First-principles data

Q: What does DFT (r2SCAN) give for ZrAl$_2$Si in I$\bar{4}$m2?
A: The states at the Fermi level per eV per atom of its element (Zr 4d) is 0.46, the states at the Fermi level per eV per atom of its element (Al 3p) is 0.086 and the states at the Fermi level per eV per atom of its element (Si 3p) is 0.043.